Compound, Space group, Method, Result
Mg4Pd3AuAl2, C2, MACE-MPA-0 (machine-learned potential), formation energy -0.62 eV/atom
ZrTaRh2, P4/mmm, GGA-PBEsol, volume per atom 16.3 Å³/atom